rutile-structured TiO2, (111) film biaxially strained by 0%, space group P42/mnm, indexed on the ideal rutile cell with a ≤ b; DFT-LDA (remark: the same calculation in r2SCAN+rVV10 missed its lab check; r2SCAN+rVV10 missed a lab check of how strain shifts anatase's soft mode; undoped rutile TiO2 comes out much too soft); soft-mode share of the ionic permittivity along a: 0.97; soft-mode share of the ionic permittivity along b: 0.97
perovskite BaTiO3:Y,F (1 Y_Ti + 1 F_O per 8 f.u.), stress-free P1 cell, most stable ordering found, pseudocubic frame with a ≤ b ≤ c; DFT (PBEsol) (remark: the same calculation in r2SCAN+rVV10 missed its lab check; the cell is polar, so this may be a frozen ferroelectric's response); soft-mode share of the ionic permittivity along a: 0.21; soft-mode share of the ionic permittivity along b: 0.18; soft-mode share of the ionic permittivity along c: 0.25